Calculated properties

When Si4CGe3 [Amm2, No. 38] is calculated with r2SCAN meta-GGA, the maximum distance from Si to its first-shell neighbors is 2.370 angstrom.